Simulation summary

* quartz (silicon(IV) oxide) in #154, S-Ga pair (S_O–Ga_Si), charge +2, C1 symmetry, atom: the defect's S, with 1 O and 1 Si as neighbours: r2SCAN bond angle θ(O-S-Si) 120 degrees